Simulation summary

FeSbO4 (No. 22) was studied in DFT-PBE, where its net magnetic moment μ equals 0.00 μB per atom.
HfVSSe3 (No. 156) (+1% [1-100] uniaxial strain) was studied in PBE+D3(BJ), where its net magnetic moment μ equals 0.18 μB per atom.